{"formula": "ZnTe/MgS heterojunction, coherently strained to (001)-oriented Zn₀.₅₇₅Cd₀.₄₂₅Se", "xc": "HSE06 + spin-orbit coupling", "conduction band lineup (MgS measured from ZnTe) [eV]": -0.244, "valence band lineup (ZnTe measured from MgS) [eV]": 2.54, "theoretical E_g(ZnTe) [eV]": 2.02, "theoretical E_g(MgS) [eV]": 4.32}
{"formula": "InAs/Al₀.₇₅Ga₀.₂₅As₀.₅₆₂₅Sb₀.₄₃₇₅ heterojunction, coherently strained to (001)-oriented InP", "xc": "HSE06 + spin-orbit coupling", "conduction band lineup (Al₀.₇₅Ga₀.₂₅As₀.₅₆₂₅Sb₀.₄₃₇₅ measured from InAs) [eV]": 1.11, "valence band lineup (InAs measured from Al₀.₇₅Ga₀.₂₅As₀.₅₆₂₅Sb₀.₄₃₇₅) [eV]": 0.114, "theoretical E_g(InAs) [eV]": 0.319, "theoretical E_g(Al₀.₇₅Ga₀.₂₅As₀.₅₆₂₅Sb₀.₄₃₇₅) [eV]": 1.54}
{"formula": "SiGe (Ge content 87.5%)/SiGe (Ge content 6.25%) heterojunction, coherently strained to (001)-oriented Si", "xc": "HSE06 + spin-orbit coupling", "conduction band lineup (Si₀.₉₃₇₅Ge₀.₀₆₂₅ measured from Si₀.₁₂₅Ge₀.₈₇₅) [eV]": -0.314, "valence band lineup (Si₀.₁₂₅Ge₀.₈₇₅ measured from Si₀.₉₃₇₅Ge₀.₀₆₂₅) [eV]": 0.853, "theoretical E_g(Si₀.₁₂₅Ge₀.₈₇₅) [eV]": 0.534, "theoretical E_g(Si₀.₉₃₇₅Ge₀.₀₆₂₅) [eV]": 1.07}
{"formula": "GaPSb (Sb content 68.75%)/GeSn (Sn content 12.5%) heterojunction, coherently strained to (110)-oriented In₀.₂₅Ga₀.₇₅As", "xc": "HSE06 + spin-orbit coupling", "remark": "this method failed a lab check: barrier for electrons", "conduction band lineup (Ge₀.₈₇₅Sn₀.₁₂₅ measured from GaP₀.₃₁₂₅Sb₀.₆₈₇₅) [eV]": -0.355}